First-principles data

rev-vdW-DF2 run on surface reaction CH3CH2OH(ads) + O(ads) → CH3CH2O(ads) + OH(ads) on Mo(110) bearing 10.7 preadsorbed O per nm², 1.12 nm² surface supercell (remark: the layer has a lower arrangement that the search missed; the layer rearranges into a higher form than its reference, and a lower one may exist) finished: transition-state O–H bond length for the bond being broken = 1.28 Å, r(H···O) of the newly forming bond in the transition structure = 1.18 Å, transition-state imaginary-mode wavenumber with immobile slab atoms, sign dropped = 1031 1/cm, transition-state net Bader charge of the adsorbate = -1.02 e, ZPE(TS) − ZPE(reactant state) = -0.13 eV